Formula	Space group	Method	Remark	Highest optical phonon frequency at Γ [cm-1]
PtSn<sub>3</sub>S<sub>7</sub>Te	No. 160	MACE-MPA-0 (machine-learned potential)	without LO-TO splitting	328